Simulation summary

Calculations on ZrPtS4 (space group No. 10) with MACE-MPA-0+D3(BJ) (machine-learned potential) yield a volume per atom of 20 Å³/atom.

Calculations on HfTi2Cr2N5 (space group No. 160) (+1.6% biaxial strain parallel to (0001)) with PBEsol+DMFT yield a maximum long-time d-shell magnetic moment in the paramagnetic phase of 2.662 μ_B and a largest equal-time local magnetic moment of any d shell of 2.945 μ_B.

With r²SCAN, we obtain for NbNi3 (space group No. 59) a bulk modulus B of 231 GPa.

Calculations on Pt2Pd8MgInGe2 (space group No. 139) (+2.4% biaxial strain parallel to (001)) with r²SCAN yield a cell parameter a of 5.793 Å, a cell length c of 13.56 Å, a density of 11.13 g/cm^3, an avg. NN distance rNN of 2.599 Å, a d_min(In–first shell) of 2.827 Å and a distance from indium to the furthest atom in its first coordination sphere of 2.897 Å.

Calculations on KMn2S2 (space group No. 139) with PBEsol+SOC yield a highest atom-resolved orbital moment mL in absolute value of 0.016 μ_B.

Calculations on VMo2PtSe8 (space group No. 10) with rev-vdW-DF2 yield a formation energy per atom of -0.4 eV per atom.

With HSE, we obtain for RbCN (space group No. 160) (constrained to the KCN lattice) a computed electronic band gap of 6.4 eV.

With r²SCAN, we obtain for Mg7S5Se2 (space group No. 166) a volume per atom of 18 Å³/atom.

With MACE-MPA-0 (machine-learned potential), we obtain for Rb2K2AgAuP2 (space group No. 6) (-0.75% biaxial strain parallel to (010)) a total energy per atom referenced to zero strain of 0.403 meV/atom and a direction-averaged in-plane stress σip (positive for tension) of -0.287 GPa.

Calculations on Mg5TeSe4 (space group No. 71) (+2% biaxial strain parallel to (100)) with HSE yield a computed minimum direct band gap of 1.450 eV, a hole effective mass (harmonic mean over directions) of 0.409 mₑ, a total energy per atom referenced to zero strain of 6.846 meV/atom and a direction-averaged in-plane stress σip (positive for tension) of 2.532 GPa.

With GGA-PBEsol, we obtain for TiCr2Pt9 (space group No. 123) a C13 of 202.8 GPa, a C33 of 374.5 GPa, a C44 of 135.9 GPa, a largest on-site spin moment of 2.826 μ_B, a ν_VRH of 0.311 and a speed of sound (longitudinal, polycrystalline) of 4.771 km s⁻¹.

Calculations on YSc3BN5 (space group No. 44) with BEEF-vdW yield a volume per atom of 12 Å³/atom.

With PBEsol+D3, we obtain for Sr2GeO2S2 (space group No. 12) a bulk modulus B of 73 GPa.

Calculations on Ti8CoPd3 (space group No. 123) (+3% biaxial strain parallel to (110)) with MACE-MPA-0 (machine-learned potential) yield a total energy per atom referenced to zero strain of 13.49 meV/atom and a direction-averaged in-plane stress σip (positive for tension) of 4.150 GPa.

With HSE, we obtain for Ca2Cu2ZnO2S2 (space group No. 139) a computed minimum direct band gap of 2.476 eV.

With HSE, we obtain for MgCdTe2 (space group No. 123) a C13 of 33.09 GPa, a C33 of 91.91 GPa, a C44 of 26.63 GPa, a ν_VRH of 0.275, a speed of sound (longitudinal, polycrystalline) of 3.854 km s⁻¹ and a polycrystalline shear wave velocity of 2.146 km s⁻¹.

With GGA-PBEsol, we obtain for TiVCrN3 (space group No. 156) (remark: doubtful) a formation energy per atom of -1.2 eV per atom.

Calculations on Sr2CaNbO6 (space group No. 12) with MACE-MPA-0 (machine-learned potential) yield a formation energy per atom of -2.9 eV per atom.

Calculations on FePd4Si2 (space group No. 166) with PET-OMat-S (machine-learned potential) yield an isotropic shear modulus μ (Hill approximation) of 20.36 GPa, a Hill Young's modulus EH of 58.46 GPa, a C11 of 195.8 GPa, a C12 of 168.1 GPa, a C13 of 122.8 GPa and a C33 of 170.5 GPa.

Calculations on LiNbS2 (space group No. 187) with GGA-PBEsol (remark: doubtful) yield a ⟨ε∞⟩ of 11.72 and a n_avg (long-wavelength limit, mean over directions) of 3.424.

Calculations on HfSn2TiS8 (space group C2/m) (+1.2% biaxial strain in the (001) plane) with r2SCANh yield a computed electronic band gap of 0.9 eV.

With HISS, we obtain for TaRuCoAl (space group Pmmm) a computed electronic band gap of 0.0 eV.

Calculations on Mg5ZnSe3Te3 (space group No. 156) (-1.5% biaxial strain parallel to (11-20)) with PET-MAD-S 1.6 (machine-learned potential) yield a volume per atom of 29 Å³/atom.

With r²SCAN, we obtain for Sr2HfZrSb4 (space group No. 10) a formation energy per atom of -1.0 eV per atom.